{"formula": "AuAg2Ca2", "sg": "C2/m", "case": "recoil-free γ-ray resonance absorption by gold-197", "xc": "r2SCAN", "quadrupole splitting (Au) [mm/s]": -1.71, "field gradient Vzz (Au) [×10²¹ V/m²]": -14.7, "field gradient's asymmetry (Au)": 0.78}
{"formula": "La3Ir2PdSn3", "sg": "P-62m", "case": "193Ir Mössbauer spectrum", "xc": "r2SCAN", "quadrupole splitting (Ir) [mm/s]": 6.48, "field gradient Vzz (Ir) [×10²¹ V/m²]": 42.0, "field gradient's asymmetry (Ir)": 0.00}